With r²SCAN with spin–orbit coupling, we obtain for TlPbSbBr6 (P-31c, no. 163) a r2SCAN-calculated gap including spin-orbit effects of 2.10 eV. With DFT-r2SCAN, we obtain for Cu3Nb14S24 (P1) a shortest Cu–S distance of 2.19 Å and a shortest Nb–S distance of 2.45 Å.